compound	case	functional	remark	C_Q(¹¹⁵In) [MHz]
low-density amorphous InGaZnO4 (4.75 g/cm³)	In atom (bonded to 5 O at 1.99 to 2.37 Å), defect-free, quenched sample 4	HSE06 on r2SCAN geometries	such values missed their lab check, which had only other elements; a learned potential made the glass	-260